vdW-DF-C09 run on I2O5 (space group P2_1/c), -3% biaxial strain in the (010) plane finished: average electron effective mass = 0.72 m_e
BLYP run on Lu2F3Cl3 (space group P-6m2) finished: average electron effective mass = 1.01 m_e
r2SCAN+rVV10 run on ScGaMgO4 (space group R3m), +4.5% biaxial strain in the (10-10) plane finished: average electron effective mass = 0.40 m_e
DFT (PBE) run on LaYSc2O6 (space group Pm), at 4.5 GPa finished: average electron effective mass = 1.09 m_e
DFT (PBEsol) run on InGaAl2N4 (space group P-6m2), at 2 GPa finished: average electron effective mass = 0.18 m_e
DFT (PBEsol) run on Cs2KAsI6 (space group Fm-3m) finished: average electron effective mass = 0.35 m_e
RPBE run on fluorite-type SrCl2 (space group Fm-3m) finished: average electron effective mass = 0.35 m_e
SCAN run on In2GaAlS6 (space group P-6m2) finished: average electron effective mass = 0.15 m_e